Computed values

When Li<sub>5</sub>GaS<sub>4</sub> (P2<sub>1</sub>/m, #11) is calculated with DFT (r2SCAN), the vibrational free energy (50 K) is 47 meV/atom, the vibrational free energy (100 K) is 45 meV/atom, the vibrational free energy (200 K) is 33 meV/atom, the vibrational free energy (298 K) is 12 meV/atom, the vibrational free energy (600 K) is -93 meV/atom and the vibrational free energy (1000 K) is -289 meV/atom. We ran DFT (r2SCAN) on Cr<sub>3</sub>Pt (Pm-3n, #223) and found that its vibrational free energy (50 K) is 34 meV/atom, its vibrational free energy (100 K) is 32 meV/atom, its vibrational free energy (200 K) is 16 meV/atom, its vibrational free energy (298 K) is -10 meV/atom, its vibrational free energy (600 K) is -133 meV/atom and its vibrational free energy (1000 K) is -356 meV/atom. When RbAg(NO<sub>3</sub>)<sub>2</sub> (P2<sub>1</sub>/c, #14) is calculated with DFT (r2SCAN), the vibrational free energy (50 K) is 87 meV/atom, the vibrational free energy (100 K) is 83 meV/atom, the vibrational free energy (200 K) is 66 meV/atom, the vibrational free energy (298 K) is 42 meV/atom, the vibrational free energy (600 K) is -64 meV/atom and the vibrational free energy (1000 K) is -256 meV/atom. When YbBi<sub>2</sub>O<sub>4</sub>Cl (P4/mmm, #123) is calculated with DFT (r2SCAN), the vibrational free energy (50 K) is 48 meV/atom, the vibrational free energy (100 K) is 45 meV/atom, the vibrational free energy (200 K) is 30 meV/atom, the vibrational free energy (298 K) is 6 meV/atom, the vibrational free energy (600 K) is -107 meV/atom and the vibrational free energy (1000 K) is -314 meV/atom. We ran r2SCAN+U on U(PO<sub>4</sub>)Cl (Cmcm, #63) and found that its vibrational free energy (50 K) is 75 meV/atom, its vibrational free energy (100 K) is 73 meV/atom, its vibrational free energy (200 K) is 62 meV/atom, its vibrational free energy (298 K) is 43 meV/atom, its vibrational free energy (600 K) is -49 meV/atom and its vibrational free energy (1000 K) is -224 meV/atom. When Hg<sub>3</sub>BeTe<sub>4</sub> (I-42m, #121) is calculated with r2SCAN+rVV10, the vibrational free energy (50 K) is 21 meV/atom, the vibrational free energy (100 K) is 12 meV/atom, the vibrational free energy (200 K) is -20 meV/atom, the vibrational free energy (298 K) is -64 meV/atom, the vibrational free energy (600 K) is -240 meV/atom and the vibrational free energy (1000 K) is -533 meV/atom. We ran DFT (r2SCAN) on Cu<sub>2</sub>ZnGeTe<sub>2</sub>S<sub>2</sub> (C2, #5) and found that its vibrational free energy (50 K) is 30 meV/atom, its vibrational free energy (100 K) is 25 meV/atom, its vibrational free energy (200 K) is 4 meV/atom, its vibrational free energy (298 K) is -28 meV/atom, its vibrational free energy (600 K) is -168 meV/atom and its vibrational free energy (1000 K) is -413 meV/atom. When Al(SeO<sub>4</sub>)F (C2/c, #15) is calculated with DFT (r2SCAN), the vibrational free energy (50 K) is 82 meV/atom, the vibrational free energy (100 K) is 81 meV/atom, the vibrational free energy (200 K) is 74 meV/atom, the vibrational free energy (298 K) is 61 meV/atom, the vibrational free energy (600 K) is -14 meV/atom and the vibrational free energy (1000 K) is -165 meV/atom. When BaSrRhO3 (C2/m) is calculated with DFT (r2SCAN), the vibrational free energy (50 K) is 46 meV/atom, the vibrational free energy (100 K) is 43 meV/atom, the vibrational free energy (200 K) is 29 meV/atom, the vibrational free energy (298 K) is 5 meV/atom, the vibrational free energy (600 K) is -107 meV/atom and the vibrational free energy (1000 K) is -314 meV/atom. When K<sub>2</sub>MnF<sub>5</sub>·H<sub>2</sub>O (P2<sub>1</sub>/m, #11) is calculated with r2SCAN+U, the vibrational free energy (50 K) is 95 meV/atom, the vibrational free energy (100 K) is 92 meV/atom, the vibrational free energy (200 K) is 78 meV/atom, the vibrational free energy (298 K) is 56 meV/atom, the vibrational free energy (600 K) is -47 meV/atom and the vibrational free energy (1000 K) is -236 meV/atom. When ZnMnIn4S8 (Cm) is calculated with r2SCAN+rVV10, the vibrational free energy (50 K) is 36 meV/atom, the vibrational free energy (100 K) is 32 meV/atom, the vibrational free energy (200 K) is 13 meV/atom, the vibrational free energy (298 K) is -15 meV/atom, the vibrational free energy (600 K) is -145 meV/atom and the vibrational free energy (1000 K) is -375 meV/atom. We ran r2SCAN+U on FeCrV<sub>4</sub>O<sub>12</sub> (C2, #5) and found that its vibrational free energy (50 K) is 75 meV/atom, its vibrational free energy (100 K) is 74 meV/atom, its vibrational free energy (200 K) is 66 meV/atom, its vibrational free energy (298 K) is 51 meV/atom, its vibrational free energy (600 K) is -29 meV/atom and its vibrational free energy (1000 K) is -189 meV/atom.